Simulation summary

r²SCAN+D3(BJ) run on Mo5S6Se4 (space group Cm), sheet, 1 layer finished: cleavage energy = 0.44 J/m²
HSE06+D3 run on monoclinic Hf2ZrS2Se4 (space group C2/m), sheet, N = 2 layers finished: cleavage energy = 0.25 J/m²
MACE-MPA-0+D3(BJ) (machine-learned potential) run on monoclinic ordered GaSe0.5S0.5 (space group Pm), sheet, 1 layer thick finished: cleavage energy = 0.34 J/m²
r²SCAN+rVV10 run on monoclinic Mn2GeBr6 (space group C2/m), sheet, N = 2 layers finished: cleavage energy = 0.21 J/m²
rVV10 run on trigonal CrSeBr (chromium selenide bromide) (space group P3m1), sheet, N = 3 layers finished: cleavage energy = 0.37 J/m²
MACE-MPA-0+D3(BJ) (machine-learned potential) run on Sb2SSeTe (space group C2/m), sheet, 2 layers finished: cleavage energy = 0.36 J/m²
rVV10 run on monoclinic MnS6F2 (space group C2/m), sheet, N = 2 layers (remark: not the ground state) finished: cleavage energy = 0.46 J/m²
HSE06+D3 run on monoclinic ZrSn3Se8 (zirconium tin selenide) (space group P2/m), sheet, N = 2 layers finished: cleavage energy = 0.22 J/m²
rVV10 run on monoclinic HfSbSe4 (space group C2/m), sheet, N = 4 layers finished: cleavage energy = 0.41 J/m²
rVV10 run on ZrSSe (space group P2/m), sheet, 3 layers finished: cleavage energy = 0.40 J/m²
DFT-LDA run on trigonal NiSe2 (nickel diselenide) (space group P-3m1), sheet, N = 5 layers finished: cleavage energy = 0.65 J/m²
rVV10 run on monoclinic Ge3S2I2 (space group C2/m), sheet, 1 layer thick finished: cleavage energy = 0.38 J/m²